DFT results

We ran vdW-DF2 on TlNbO4 in #13 and found that its ΔH_f is -2.14 eV/atom.
We ran PET-OMat-S (machine-learned potential) on Pb4STe3 in C2/m and found that its ΔH_f is -0.43 eV/atom.
We ran MS-PBEl on Sc2MnAuC in #123 (P = 4 GPa) (remark: not the ground state) and found that its net spin moment is 0.60 μ_B/atom.
We ran PBEsol on MgLuZn in #189 and found that its bulk modulus B_0 is 63 GPa.
When Cu3Ir4Si2 in #164 is calculated with HSE06, the computed VBM–CBM gap is 0.00 eV.
We ran PBEsol on Na3InP2 in Ibam (-3% biaxial strain in the (001) plane, other dimensions held) and found that its lowest q = 0 optical phonon frequency ν_opt (minus sign if imaginary) is 39.08 cm^-1.
When Hf2GeSiO8 in #12 is calculated with r2SCAN (remark: without LO-TO splitting), the highest optical phonon frequency at Γ is 846 cm^-1.
When Nb4V2CuAu3 in #38 is calculated with PET-OMAD-S (machine-learned potential), the Hill shear modulus is 48.25 GPa, the polycrystalline Young's modulus (Hill) is 133.0 GPa, the frequency of the highest optical mode at Γ in the computed cell is 281.0 cm^-1, the enthalpy of mixing ΔH_mix from the I4/mmm end members Nb2VAu2 and Nb2VCu2 is -1.085 meV/atom, the Poisson's ratio (Hill) is 0.379 and the longitudinal wave velocity of the polycrystalline aggregate is 4.578 km s⁻¹.
When BaZrN2 in #122 is calculated with PET-MAD-S 1.6 (machine-learned potential), the lowest q = 0 optical phonon frequency ν_opt (minus sign if imaginary) is 102.0 cm^-1.
When K2TeBr4I2 in #87 is calculated with HISS, the computed lowest direct bandgap is 3.007 eV, the directionally averaged hole effective mass (harmonic mean) is 0.960 m0, the Hill shear modulus is 4.47 GPa, the polycrystalline Young's modulus (Hill) is 11.40 GPa, the elastic constant C11 is 12.23 GPa and the elastic constant C12 is 3.64 GPa.
We ran r2SCAN on La4S2TeSeH4 in #12 (+1.5% equibiaxial strain in (010), other strain components zero) (remark: without LO-TO splitting) and found that its highest optical phonon frequency at Γ is 1019 cm^-1.
When Sb2Al2N3P in #156 is calculated with r2SCAN (remark: doubtful), the ΔH_f is -0.36 eV/atom.
We ran optB88-vdW on Na2TiCrS4 in #10 (in the Na2TiCrSe4 lattice) (remark: doubtful) and found that its density of states N(E) averaged over approximately E_F ± 0.2 eV is 0.451 states/eV per atom.
We ran MS-B86bl on YInCO in P63mc and found that its directionally averaged hole effective mass (harmonic mean) is 0.512 m0.
When LaCeY6Ag4 in #139 is calculated with PBEsol, the net spin moment is 0.10 μ_B/atom.
When Sr2PdPt in #160 is calculated with r2SCAN, the lowest q = 0 optical phonon frequency ν_opt (minus sign if imaginary) is 75.10 cm^-1.